{"compound": "TiSi2", "space_group": "Cmcm", "system": "Au migration by the vacancy mechanism, on Si's site, paired with a vacancy of Si, axes a < c < b", "method": "DFT (r2SCAN)", "Bader charge of Au (in the lowest state) [e]": -1.18, "magnetic moment of Au (in the lowest state) [μB]": 0, "relaxation volume (in the lowest state) [Å³]": 2.6, "shortest Au-Si distance (in the lowest state) [Å]": 2.52, "shortest Au-Ti distance (in the lowest state) [Å]": 2.74}
{"compound": "VN", "space_group": "P-6m2", "system": "added Au atom, V-site kick-out, with the displaced V kept in the cell", "method": "DFT (r2SCAN)", "Bader charge of Au [e]": 0.12, "magnetic moment of Au [μB]": 0, "relaxation volume [Å³]": 26.3, "shortest Au-N distance [Å]": 2.00, "shortest Au-V distance [Å]": 2.22}
{"compound": "Au interstitial in a-ZrB2", "system": "initially placed in the largest voids and relaxed, averaged over sites", "method": "DFT (r2SCAN)", "remark": "a learned potential made the glass", "Bader charge of Au (at the easiest hop's saddle) [e]": -1.05, "Bader volume of Au (at the easiest hop's saddle) [Å³]": 21.7, "magnetic moment of Au (at the easiest hop's saddle) [μB]": 0, "distance from Au to its nearest atom (at the easiest hop's saddle) [Å]": 2.09}